First-principles data

r2SCAN+SOC run on monoclinic Ti₂IrGe₂ (C2/m), (100) face, d_slab = 8.7 Å finished: DOS within ~0.2 eV of E_F = 0.657 states/eV per atom
DFT (PBEsol) run on RuCoAl2 (Pmm2), neutral Ru-on-Co antisite (next to 8 Al, 4 Co and 2 Ru), 24-atom cell, from the pure elements finished: defect formation enthalpy ΔH_f = -0.04 eV
MACE-MPA-0 (machine-learned potential) run on triclinic ordered Sn₀.₆Ge₀.₄Se₂ (P1̄), neutral Se vacancy (site 4 of 5), 30 atoms per supercell, pure elements as reference (remark: doubtful: it includes the strain energy of another functional's geometry) finished: defect formation enthalpy ΔH_f = 0.73 eV
r2SCAN meta-GGA run on trigonal ordered Zr₀.₅Ti₁.₅C (P3̄m1), N atom occupying a C lattice site (next to 6 Ti), 1-in-12 replacement finished: a-axis length = 6.230 angstrom, lattice constant c = 5.084 angstrom, average distance from the dopant site to its 6 nearest neighbors = 2.115 angstrom, relative change in volume per atom = -0.640 %